Computed values

CsTaF₆ (space group R3̄) by PBE0 -> magnetic moment 0.00 μB per atom
Sr₅La₂Mn₂O₁₀ (space group R3̄m) by r2SCAN+U -> magnetic moment 0.00 μB per atom
EuPt₄B (space group P6/mmm) by PBE -> magnetic moment 1.11 μB per atom
NiMnTc2O6 (space group R-3) by r2SCAN+rVV10 -> magnetic moment 0.30 μB per atom
RhI₂Br (space group C2/m) by r2SCAN+rVV10 -> magnetic moment 0.00 μB per atom
LiAlSi₂N₄ (space group Cmc2₁) by PBE -> magnetic moment 0.00 μB per atom
CoSbTe (space group Pmn21) by r2SCAN+rVV10 -> magnetic moment 0.00 μB per atom
Ca₂LuN₂ (space group P6₃/mmc) by r2SCAN -> magnetic moment 0.00 μB per atom